First-principles data

At the r2SCAN+rVV10 level, BiIn₂Te₄ (P4/nnc, no. 126) shows a vibrational free energy (50 K) of 16 meV/atom, a vibrational free energy (100 K) of 7 meV/atom, a vibrational free energy (200 K) of -26 meV/atom, a vibrational free energy (298 K) of -70 meV/atom, a vibrational free energy (600 K) of -251 meV/atom and a vibrational free energy (1000 K) of -550 meV/atom. According to r2SCAN+rVV10, F₂O₃Os (P2₁/c, no. 14) has a vibrational free energy (50 K) of 73 meV/atom, a vibrational free energy (100 K) of 71 meV/atom, a vibrational free energy (200 K) of 59 meV/atom, a vibrational free energy (298 K) of 40 meV/atom, a vibrational free energy (600 K) of -53 meV/atom and a vibrational free energy (1000 K) of -230 meV/atom. At the r2SCAN meta-GGA level, O₇P₂Pd₂ (C2/c, no. 15) shows a vibrational free energy (50 K) of 91 meV/atom, a vibrational free energy (100 K) of 89 meV/atom, a vibrational free energy (200 K) of 81 meV/atom, a vibrational free energy (298 K) of 67 meV/atom, a vibrational free energy (600 K) of -9 meV/atom and a vibrational free energy (1000 K) of -160 meV/atom. At the r2SCAN meta-GGA level, BaH₆IrNa (F4̄3m, no. 216) shows a vibrational free energy (50 K) of 144 meV/atom, a vibrational free energy (100 K) of 141 meV/atom, a vibrational free energy (200 K) of 130 meV/atom, a vibrational free energy (298 K) of 115 meV/atom, a vibrational free energy (600 K) of 43 meV/atom and a vibrational free energy (1000 K) of -96 meV/atom. At the r2SCAN meta-GGA level, Ba₄Hf₃O₁₀ (I4/mmm, no. 139) shows a vibrational free energy (50 K) of 50 meV/atom, a vibrational free energy (100 K) of 47 meV/atom, a vibrational free energy (200 K) of 33 meV/atom, a vibrational free energy (298 K) of 9 meV/atom, a vibrational free energy (600 K) of -101 meV/atom and a vibrational free energy (1000 K) of -305 meV/atom. According to r2SCAN+U, Ba2CoSi2O7 (P-421m) has a vibrational free energy (50 K) of 74 meV/atom, a vibrational free energy (100 K) of 72 meV/atom, a vibrational free energy (200 K) of 62 meV/atom, a vibrational free energy (298 K) of 44 meV/atom, a vibrational free energy (600 K) of -46 meV/atom and a vibrational free energy (1000 K) of -218 meV/atom. At the r2SCAN meta-GGA level, Al₂CrS₄ (I4̄, no. 82) shows a vibrational free energy (50 K) of 48 meV/atom, a vibrational free energy (100 K) of 46 meV/atom, a vibrational free energy (200 K) of 33 meV/atom, a vibrational free energy (298 K) of 10 meV/atom, a vibrational free energy (600 K) of -97 meV/atom and a vibrational free energy (1000 K) of -298 meV/atom. According to r2SCAN meta-GGA, B₂Pd₅ (C2/c, no. 15) has a vibrational free energy (50 K) of 40 meV/atom, a vibrational free energy (100 K) of 37 meV/atom, a vibrational free energy (200 K) of 20 meV/atom, a vibrational free energy (298 K) of -6 meV/atom, a vibrational free energy (600 K) of -129 meV/atom and a vibrational free energy (1000 K) of -349 meV/atom.